DFT results

Q: What does PBEsol give for a (10-13)-oriented surface of Li5MgHf18N24 (space group P-3m1)?
A: The surface energy is 1.90 J m-2.

Q: What does r2SCAN give for a (012)-oriented surface of MgHf3B8 (space group Pmmm)?
A: The surface energy is 2.93 J m-2.

Q: What does r2SCAN give for a (121)-oriented surface of KHg2 (space group Imma) (remark: perhaps lowered by a distortion)?
A: The surface energy is 0.24 J m-2.

Q: What does r²SCAN+rVV10 give for a (40-1)-oriented surface of Bi2Mo3Te3 (space group C2/m)?
A: The surface energy is 0.30 J m-2.

Task: estimate the r2SCAN result for a (105)-oriented surface of CaRh2P2 (space group I4/mmm).
Answer: surface energy 0.93 J m-2

Q: What does r²SCAN+rVV10 give for the (0001) surface of Li4MgTe3 (space group R-3m)?
A: The surface energy is 0.37 J m-2.

Task: estimate the r2SCAN result for the (010) surface of La3Lu5Pd4 (space group Pm).
Answer: surface energy 1.07 J m-2

Q: What does r2SCAN give for a (20-1)-oriented surface of Ag2PtO3 (space group C2/m)?
A: The surface energy is 0.81 J m-2.

Task: estimate the PBEsol result for a (10-11)-oriented surface of TiNb6Al (space group R-3m).
Answer: surface energy 2.26 J m-2

Task: estimate the r2SCAN result for a (20-1)-oriented surface of Lu2Ge2O7 (space group C2/m).
Answer: surface energy 1.14 J m-2

Q: What does r²SCAN+rVV10 give for a (103)-oriented surface of NbNOF6 (space group P4_2cm)?
A: The surface energy is 0.18 J m-2.

Q: What does r²SCAN+rVV10 give for a (101)-oriented surface of AlSbTe (space group Pnma)?
A: The surface energy is 0.53 J m-2.

Task: estimate the r²SCAN+rVV10 result for a (102)-oriented surface of MgTiN2 (space group I-42d).
Answer: surface energy 2.17 J m-2

Q: What does r2SCAN give for a (114)-oriented surface of alpha-MoB?
A: The surface energy is 3.06 J m-2.

Task: estimate the r2SCAN result for the (10-1) surface of Ba3Al6Si2O16 (space group P1) (remark: may be polar).
Answer: surface energy 1.32 J m-2

Task: estimate the r2SCAN result for a (02-21)-oriented surface of La6BiS7 (space group R3).
Answer: surface energy 0.61 J m-2

Task: estimate the r2SCAN result for a (10-10)-oriented surface of Re2B (space group P6_3/mmc).
Answer: surface energy 3.25 J m-2

Task: estimate the r2SCAN result for a (101)-oriented surface of Y2Si2O7 (space group P2_1/m).
Answer: surface energy 1.10 J m-2

Q: What does r²SCAN+rVV10 give for a (201)-oriented surface of PtSnSe (space group P2_13)?
A: The surface energy is 1.29 J m-2.

Q: What does r2SCAN give for a (211)-oriented surface of Dy2RhCu (space group Fm-3m)?
A: The surface energy is 1.32 J m-2.

Q: What does r²SCAN+rVV10 give for a (211)-oriented surface of Cs2TlAsTe3 (space group P2_13)?
A: The surface energy is 0.31 J m-2.

Task: estimate the r²SCAN+rVV10 result for the (111) surface of Hg2Sn17 (space group Fd-3m).
Answer: surface energy 0.54 J m-2

Q: What does r2SCAN give for a (321)-oriented surface of Ca2C3 (space group I-43d) (remark: perhaps lowered by a distortion)?
A: The surface energy is 0.81 J m-2.

Q: What does r2SCAN give for a (010)-oriented surface of Lu3SiSe2 (space group Immm)?
A: The surface energy is 0.86 J m-2.